First-principles data

r²SCAN gives MnPd2 in Pnma, No. 62 a max. atomic moment of 4.16 Bohr magnetons, a net magnetization of 0.00 T, a modulus of the electron spin polarization P(E_F) of 0.00 % and a magnetic energy difference ΔE = E_other − E_FM (lowest-energy other order) of -88 meV per magnetic atom. In the lab, it shows an ordered moment of 4 μB (orthorhombic, powder, for Mn, sample with 32 at% Mn, neutron diffraction).
r2SCAN+U+rVV10 predicts that KCoO2 in Pbca, No. 61 has a max. atomic moment of 2.71 Bohr magnetons, a net magnetization of 0.00 T and a magnetic energy difference ΔE = E_other − E_FM (lowest-energy other order) of -257 meV per magnetic atom.
r2SCAN+U predicts that MgNiPdO4 in P2/m, No. 10 has a max. atomic moment of 1.72 Bohr magnetons, a net magnetization of 0.00 T and a magnetic energy difference ΔE = E_other − E_FM (lowest-energy other order) of -4 meV per magnetic atom.
r2SCAN+U gives Ti2O3 in Cc, No. 9 a max. atomic moment of 0.63 Bohr magnetons, a net magnetization of 0.00 T and a magnetic energy difference ΔE = E_other − E_FM (lowest-energy other order) of -11 meV per magnetic atom.
r²SCAN gives Ag4Mn3PdO6 in C2/m, No. 12 a max. atomic moment of 3.07 Bohr magnetons, a net magnetization of 0.00 T, a modulus of the electron spin polarization P(E_F) of 0.00 % and a magnetic energy difference ΔE = E_other − E_FM (lowest-energy other order) of -36 meV per magnetic atom.
r²SCAN gives Mn3FeBi4 in P-3m1, No. 164 a max. atomic moment of 4.17 Bohr magnetons, a net magnetization of 0.92 T, a modulus of the electron spin polarization P(E_F) of 5 % and a magnetic energy difference ΔE = E_other − E_FM (lowest-energy other order) of 45 meV per magnetic atom.
r²SCAN gives CoAlO2 in R-3m, No. 166 (remark: the magnetic order is undecided) a max. atomic moment of 1.94 Bohr magnetons, a net magnetization of 0.59 T and a modulus of the electron spin polarization P(E_F) of 100 %.
r2SCAN+U predicts that Na2NiTiO4 in C2/c, No. 15 has a max. atomic moment of 1.68 Bohr magnetons, a net magnetization of 0.00 T and a magnetic energy difference ΔE = E_other − E_FM (lowest-energy other order) of -2 meV per magnetic atom.
r²SCAN predicts that Fe3Ag2Au3 in P4/mmm, No. 123 (remark: the magnetic order is undecided) has a max. atomic moment of 3.10 Bohr magnetons, a net magnetization of 0.00 T, a modulus of the electron spin polarization P(E_F) of 0.00 % and a magnetic energy difference ΔE = E_other − E_FM (lowest-energy other order) of -0.9 meV per magnetic atom.
r²SCAN predicts that LiLaY2 in R-3m, No. 166 has a max. atomic moment of 0.13 Bohr magnetons, a net magnetization of 0.02 T and a modulus of the electron spin polarization P(E_F) of 2 %.
r²SCAN gives CsFe3Te3 in P-3, No. 147 a max. atomic moment of 3.08 Bohr magnetons, a net magnetization of 0.00 T and a magnetic energy difference ΔE = E_other − E_FM (lowest-energy other order) of -48 meV per magnetic atom.
r²SCAN gives Li3Mn4CoNi4Si4 in P-43m, No. 215 a max. atomic moment of 3.61 Bohr magnetons, a net magnetization of 1.13 T, a modulus of the electron spin polarization P(E_F) of 100 % and a magnetic energy difference ΔE = E_other − E_FM (lowest-energy other order) of 61 meV per magnetic atom.
r²SCAN gives GaCrO3 in R3c a max. atomic moment of 2.45 Bohr magnetons, a net magnetization of 0.72 T and a magnetic energy difference ΔE = E_other − E_FM (lowest-energy other order) of 5 meV per magnetic atom.
r2SCAN+U predicts that La2BiFe3O9 in P3c1, No. 158 has a max. atomic moment of 3.93 Bohr magnetons, a net magnetization of 0.00 T and a magnetic energy difference ΔE = E_other − E_FM (lowest-energy other order) of -238 meV per magnetic atom.
r2SCAN+U gives Cu5Pt4O9 in I-42m, No. 121 a max. atomic moment of 0.64 Bohr magnetons, a net magnetization of 0.00 T and a magnetic energy difference ΔE = E_other − E_FM (lowest-energy other order) of -26 meV per magnetic atom.
PBE0 predicts that HfVF6 in Fm-3m, No. 225 has a max. atomic moment of 2.29 Bohr magnetons, a net magnetization of 0.00 T and a magnetic energy difference ΔE = E_other − E_FM (lowest-energy other order) of -1 meV per magnetic atom.
r2SCAN+U predicts that Sr6YFe(BO3)6 in R-3, No. 148 (remark: the magnetic order is undecided) has a max. atomic moment of 4.05 Bohr magnetons, a net magnetization of 0.15 T and a magnetic energy difference ΔE = E_other − E_FM (lowest-energy other order) of 0.0 meV per magnetic atom.
r²SCAN predicts that CoWN2 in P63/mmc, No. 194 has a max. atomic moment of 2.27 Bohr magnetons, a net magnetization of 0.00 T, a modulus of the electron spin polarization P(E_F) of 0.00 % and a magnetic energy difference ΔE = E_other − E_FM (lowest-energy other order) of -71 meV per magnetic atom.
r²SCAN predicts that BaScO3 in Pm-3m, No. 221 has a max. atomic moment of 0.34 Bohr magnetons, a net magnetization of 0.16 T, a modulus of the electron spin polarization P(E_F) of 100 % and a magnetic energy difference ΔE = E_other − E_FM (lowest-energy other order) of 24 meV per magnetic atom.
r²SCAN gives MgFe2AlN4 in I-4 a max. atomic moment of 3.23 Bohr magnetons, a net magnetization of 0.13 T and a modulus of the electron spin polarization P(E_F) of 89 %.
r²SCAN predicts that Cu10Mn3S8 in Cc, No. 9 (remark: the magnetic order is undecided) has a max. atomic moment of 4.16 Bohr magnetons, a net magnetization of 0.00 T and a magnetic energy difference ΔE = E_other − E_FM (lowest-energy other order) of -122 meV per magnetic atom.
r²SCAN predicts that VW6O12 in R3, No. 146 has a max. atomic moment of 1.83 Bohr magnetons, a net magnetization of 0.14 T and a magnetic energy difference ΔE = E_other − E_FM (lowest-energy other order) of 1 meV per magnetic atom.
r2SCAN+rVV10 predicts that Li2UP2 in P-3m1, No. 164 (remark: the magnetic order is undecided) has a max. atomic moment of 1.91 Bohr magnetons, a net magnetization of 0.25 T and a magnetic energy difference ΔE = E_other − E_FM (lowest-energy other order) of 0.0 meV per magnetic atom.
r²SCAN gives MgMnPd in P4/mmm, No. 123 a max. atomic moment of 3.99 Bohr magnetons, a net magnetization of 0.00 T, a modulus of the electron spin polarization P(E_F) of 0.00 % and a magnetic energy difference ΔE = E_other − E_FM (lowest-energy other order) of -269 meV per magnetic atom.